First-principles data

Calculations on Ti$_{2}$N$_{2}$O (Cmc2$_{1}$) (+3.6% [100]/[001] shear strain) with HSEsol (remark: doubtful: the step to a band edge, which was taken from another method's bands, may not hold here) yield a calculated band gap of 3.10 eV.

Calculations on In$_{3}$YO$_{6}$ (R3) with r²SCAN+rVV10 yield a calculated band gap of 2.61 eV.

Calculations on a sheet of WMoTe4 (+1.5% uniaxial strain in its plane, at right angles to a shortest lattice vector, other dimensions held) with HSE06@PBE yield a calculated band gap of 1.60 eV.

Calculations on TaSi$_{5}$Ge$_{6}$ (Pmm2) with GGA-PBEsol yield a calculated band gap of 0.00 eV.

With rVV10, we obtain for GeSb$_{2}$S$_{4}$ (R$\bar{3}$m) (same cell size and shape as GeSb$_{2}$Se$_{4}$) a calculated band gap of 0.00 eV.

Calculations on a sheet of MoTe$_{2}$ with HSEsol yield a calculated band gap of 1.72 eV.

With DFT-LDA, we obtain for Ca$_{2}$Mg$_{4}$SbBi$_{3}$ (Cm) (same cell size and shape as Ca$_{2}$Mg$_{4}$AsBi$_{3}$) a calculated band gap of 0.70 eV.

Calculations on TiSi$_{3}$C$_{4}$ (P$\bar{4}$m2) ([001] axis strained by +2.4%, remaining dimensions unchanged) with DFT-LDA yield a calculated band gap of 0.89 eV.

Calculations on TiGeSi$_{2}$O$_{8}$ (P3m1) (pressure: 5 GPa) with HSEsol yield a calculated band gap of 6.30 eV.

Calculations on GaN with HSE yield a calculated band gap of 3.24 eV. Experiment gives it a band gap of 3.5 eV (hexagonal, 0 K).

With PBE0, we obtain for AlInP$_{2}$ (F$\bar{4}$3m) a calculated band gap of 2.69 eV. Experimentally, Al0.5In0.5P (alloy, F-43m) has a smallest direct gap of 2.61 eV (film, 6e+17 carriers per cm³, p-type cladding layer in laser structure, photoreflectance).

Calculations on SnWO5 (Cm) (at 5 GPa) with revTPSS yield a calculated band gap of 2.24 eV.

With DFT-LDA, we obtain for NbFeBa$_{2}$O$_{6}$ (P4/mmm) (P4/mmm symmetry prior to optimization) (remark: not the ground state) a calculated band gap of 0.00 eV.

Calculations on a sheet of Tl$_{2}$O with GGA-PBEsol yield a calculated band gap of 0.75 eV.

Calculations on Ti$_{2}$CaSrO$_{6}$ (I$\bar{4}$2m) (-4.5% (001) biaxial strain) with HSE yield a calculated band gap of 3.87 eV.

Calculations on Li2TiO3 (Immm) (+3.38% shear strain between [001] and [100]) with GW (G0W0@PBEsol) yield a calculated band gap of 4.04 eV.

With PBE0@PBE, we obtain for RbAuC2N2 (R-3) (on the lattice of KAuC2N2) a calculated band gap of 4.59 eV.

With HSE03, we obtain for TiSiC$_{2}$ (P6$_{3}$mc) a calculated band gap of 1.50 eV.

Calculations on alpha-GeTe (R3m) (-0.8% (11$\bar{2}$0) biaxial strain) with r²SCAN yield a calculated band gap of 0.47 eV. When unstrained GeTe (R3m) is measured, the optical gap is 0.5 eV.

Calculations on Al$_{2}$GaInS$_{5}$O (P1) (-3% (001) biaxial strain) with HSE yield a calculated band gap of 2.57 eV.

Calculations on orthorhombic Ti$_{2}$La$_{2}$O$_{7}$ (Cmc2$_{1}$) (-1.2% strain applied along the [010] axis) with GGA-PBEsol yield a calculated band gap of 2.84 eV. In experiments on unstrained Ti2La2O7 (monoclinic perovskite, P21), the band gap is 3.8 eV.

With PW91, we obtain for CdGeTeSe (P-6m2) a calculated band gap of 0.00 eV.

With GGA-PBEsol, we obtain for tetragonal ordered Ca0.5Ba0.5TiO3 (P4mm, #99) (keeping the CaPbTi2O6 lattice) a calculated band gap of 1.70 eV.

Calculations on InNaBr$_{4}$ (P3m1) ([11$\bar{2}$0] axis strained by -1.5%, remaining dimensions unchanged) with rev-vdW-DF2 (remark: doubtful: the gap is so narrow that the bands may be crossed or inverted) yield a calculated band gap of 0.10 eV.